Computed values

PdAg2 (space group Pnma), (001) surface, 9.1 Å film by PBEsol -> average DOS within approximately ±0.2 eV of the Fermi level 0.351 states/eV per atom
Ir3CuZn4 (space group I4/mmm), (100) surface, 4.2 Å film by r²SCAN+SOC -> average DOS within approximately ±0.2 eV of the Fermi level 0.686 states/eV per atom
strontium bismuth sulfide (Sr3BiS4) (space group I4/mmm, no. 139) by HSE06 -> average DOS within approximately ±0.2 eV of the Fermi level 0.111 states/eV per atom
Pt2Au (space group I4/mmm) by PBEsol -> average DOS within approximately ±0.2 eV of the Fermi level 1.270 states/eV per atom, ⟨v_F⟩ 3.627 10⁵ m/s
Sr-Ca-Zn compound Sr3CaZn2 (space group P4mm, no. 99) by PBEsol -> average DOS within approximately ±0.2 eV of the Fermi level 0.819 states/eV per atom, arithmetic mean of the Voigt and Reuss shear moduli 14.71 GPa, isotropic Young's modulus in the Voigt–Reuss–Hill (VRH) scheme 35.93 GPa, elastic modulus C11 44.96 GPa, elastic modulus C12 8.82 GPa, elastic modulus C13 13.56 GPa
HfTiCu (space group P4/nmm), (100) surface, 7.6 Å film by PBEsol -> average DOS within approximately ±0.2 eV of the Fermi level 1.135 states/eV per atom
palladium phosphide (Pd4P) (space group I41/a, no. 88), (001) facet, 11.1 Å thick film by HSE06 -> average DOS within approximately ±0.2 eV of the Fermi level 0.332 states/eV per atom
Ni-Cu-Al compound NiCu4Al2 (space group Cm, no. 8), (010) facet, 5.4 Å thick film by HSE06 (remark: doubtful) -> average DOS within approximately ±0.2 eV of the Fermi level 0.233 states/eV per atom
FeNiZn2 (space group P4/mmm), (110) surface, 5.5 Å film by PBEsol -> average DOS within approximately ±0.2 eV of the Fermi level 0.705 states/eV per atom, near-E_F spin polarization -52.69 %, max. atomic spin moment m_s 2.462 μ_B
titanium indium oxide (Ti6In2O) (space group P-3m1, no. 164), (10-10) facet, 15.2 Å thick film by LDA -> average DOS within approximately ±0.2 eV of the Fermi level 1.268 states/eV per atom
La-Rh-Au compound La2Rh2Au (space group P4/mbm, no. 127) by PBEsol -> average DOS within approximately ±0.2 eV of the Fermi level 0.608 states/eV per atom, arithmetic mean of the Voigt and Reuss shear moduli 23.92 GPa, isotropic Young's modulus in the Voigt–Reuss–Hill (VRH) scheme 66.62 GPa, elastic modulus C11 136.3 GPa, elastic modulus C12 86.67 GPa, elastic modulus C13 86.36 GPa
La-Zn-Al compound LaZnAl (space group C2/m, no. 12), (110) facet, 11.8 Å thick film by BLYP -> average DOS within approximately ±0.2 eV of the Fermi level 0.696 states/eV per atom